LDA run on ordered In0.5Ga0.5N (P3m1, trigonal) finished: effective mass of electrons = 0.07 m0
r2SCAN run on Ca2BiH (P-6m2, hexagonal), at 6 GPa finished: effective mass of electrons = 1.06 m0
PBE run on Pb3Si (P3m1, trigonal) finished: ΔHf = 0.42 eV per atom
r2SCAN run on BaAu4Sb2 (R-3m, rhombohedral) (remark: doubtful: it includes the strain energy of another functional's geometry) finished: ΔHf = -0.39 eV per atom